Computed values

With SevenNet-l3i5 (machine-learned potential), we obtain for PtRhCo8 (P4/m) (+2% biaxial strain in the (001) plane) an energy relative to the unstrained cell of 3.010 meV/atom and a mean in-plane stress, positive in tension of 1.866 GPa.